| formula | symmetry | functional | result |
|---|---|---|---|
| monoclinic MnCu6Ge2 | C2/m | r2SCAN meta-GGA | number of electrons in occupied 4p states per Ge atom 3.4; band center ε_4p − E_F of occupied Ge states -3.85 eV |
| monoclinic La8Co3Ni2 | C2/m | r2SCAN meta-GGA | number of electrons in occupied 5d states per La atom 2.2; band center ε_5d − E_F of occupied La states -1.73 eV; number of electrons in occupied 4f states per La atom 0.2; band center ε_4f − E_F of occupied La states -1.48 eV; number of electrons in occupied 3d states per Co atom 8.0; band center ε_3d − E_F of occupied Co states -1.58 eV |